{"formula": "CH3 adsorbed on bare Ru(0001)", "case": "coverage 0.99 per nm², intact", "xc": "RPBE", "remark": "the same calculation in r2SCAN+rVV10 missed its lab check", "adsorption energy E_ads (negative = exothermic) [eV]": -1.82}
{"formula": "SiGe (F-43m) at a substitutional Ga doping level of 7.3×10²⁰ cm⁻³ (Si-site dopant fraction x = 3.12%)", "case": "ordered-alloy model without spin-orbit coupling, periodic arrangement of neutral dopant atoms, undoped bulk r2SCAN cell dimensions", "xc": "r2SCAN meta-GGA", "remark": "the same calculation in HSE06 missed its lab check", "optical effective mass of the valence-band holes [mₑ]": 0.318, "bare plasma energy [eV]": 1.78}